DFT results

DFT (r2SCAN) predicts that ReRu3Si4 (R3) has a density of 9.49 g/cm³, a cohesive energy of 6.19 eV/atom and a states at Fermi level of 0.438 per eV per atom.
DFT (r2SCAN) predicts that the (30-2) surface plane of Fe₇Co₃Al₁₀ (P2/m) has a work function of 4.73 eV.
DFT (r2SCAN) predicts that GaTc₃O₁₂ (R3) (no spin) has a formation energy of -1.39 eV per atom.
r2SCAN+rVV10 gives IrMoO₅ (Cmc2₁) a density of 7.65 g/cm³, an energy above competing phases of 132 meV/atom, a cohesive energy of 5.46 eV/atom and a states at Fermi level of 0.21 per eV per atom.
r2SCAN+rVV10 predicts that the (010) surface plane of FeNbTe₂ (Pmna) has a surface energy of 0.20 J/m².
DFT (r2SCAN) predicts that the (20-21) surface plane of Mn₂B₅ (P6₃/mmc) (no spin) has a surface energy of 3.27 J/m².
DFT (r2SCAN) gives Er₂Mn₃Co₄B₆ (R-3m) (remark: 4f moments left out; the magnetic order is undecided) a largest atomic moment of 3.67 μB, a magnetisation of 1.11 T, a size of the spin polarisation at Fermi level of 24 % and a lead of parallel spins over the best other order of 0.0 meV per magnetic atom.
r2SCAN+rVV10 gives Ni3TiTe5 (P21/m) a volume of 23.0 Å³ per atom.
DFT (r2SCAN) gives Cr₃GeC (Cmcm) a bulk modulus of 140 GPa.
r2SCAN+U predicts that Mg11V5O16 (R-3m) has a bulk modulus of 172 GPa.
r2SCAN+rVV10 gives Ti2SnO5 (P21/c) a density of 5.01 g/cm³, an energy above competing phases of 23 meV/atom and a cohesive energy of 6.32 eV/atom.
DFT (r2SCAN) predicts that YGa3O6 (P21/c) has a volume of 10.6 Å³ per atom.
r2SCAN+U+rVV10 predicts that Fe₂OCl₄ (Pnnm) has a magnetic moment of 0.00 μB per atom.
DFT (r2SCAN) gives PaSc₃Ir₃PtSb₃Te (R3m) a formation energy of -1.06 eV per atom.
r2SCAN+rVV10 gives HfZrSnO₆ (P-1) a formation energy of -3.18 eV per atom.
r2SCAN+U gives V₂₅O₃₂ (P1) a bulk modulus of 178 GPa.
DFT (r2SCAN) predicts that Co₃Ni₄Cu (P4/mmm) (remark: the magnetic order is undecided) has a largest atomic moment of 2.00 μB, a magnetisation of 1.11 T, a size of the spin polarisation at Fermi level of 61 % and a lead of parallel spins over the best other order of 4 meV per magnetic atom.
r2SCAN+U predicts that Li₂FeCrO₄ (I-4m2) has a volume of 8.7 Å³ per atom.
r2SCAN+rVV10 predicts that MnSc₂HfSe₆ (P-3m1) has a magnetic moment of 0.00 μB per atom.
r2SCAN+rVV10 predicts that LaYNi₂Te₅ (P2₁/m) has a density of 6.84 g/cm³, an energy above competing phases of 67 meV/atom, a cohesive energy of 4.45 eV/atom and a states at Fermi level of 0.37 per eV per atom.
DFT (r2SCAN) predicts that BaRuI₆ (P-31m) has a calculated band gap of 0.27 eV.
HSEsol predicts that Na₄Li₇Cu₃SnTe₉ (C222₁) has a formation energy of -0.81 eV per atom.
r2SCAN+U predicts that Ti₂VO₅ (C2/c) has a volume of 10.7 Å³ per atom.
r2SCAN+rVV10 predicts that Pb₂TiO₅ (Pnma) has a magnetic moment of 0.00 μB per atom.
DFT (r2SCAN) gives Cu3TaSe3S (R3m) a density of 5.98 g/cm³, an energy above competing phases of -1 meV/atom and a cohesive energy of 4.40 eV/atom.
DFT (r2SCAN) predicts that Fe₃Ir₅B₂ (P4/mbm) has a gain of a spin spiral over the lowest collinear order of 0.0 meV per magnetic atom, a twist of the spin spiral of 0 ° per nm and an angle from collinear of the spiral's nearest spins that turn of 0.00 °.
Experimentally, MgAl2O4 (spinel, Fd-3m) has a formation enthalpy of -2300.3 kJ/mol, or -3.4059 eV/atom (298 K). DFT (r2SCAN) predicts that MgAl₂O₄ (I-42m) has a formation energy of -3.06 eV per atom.
DFT (r2SCAN) gives Y2NiRuHg2Zn6 (R3m) a shear modulus of 43.4 GPa and a Young's modulus of 115 GPa.
Experimentally, YFeO3 (Pnma) has a band gap of 2.6 eV (n-type). hybrid DFT (HSE06) predicts that YFeO₃ (R3m) has a calculated band gap of 3.14 eV.
the RPA on the bulk modulus (on r2SCAN's orbitals) gives AgAu4Zn2Al (P4/mmm) a bulk modulus by the RPA of 139 GPa.
DFT (r2SCAN) gives Mo₂MnRu₃Zn₂ (Pn-3m) a largest atomic moment of 3.37 μB, a magnetisation of 0.00 T, a size of the spin polarisation at Fermi level of 0.00 % and a lead of parallel spins over the best other order of -111 meV per magnetic atom.
DFT (r2SCAN) predicts that the (101) surface of Ti3BC2 (Cmcm) has a surface energy of 2.06 J/m².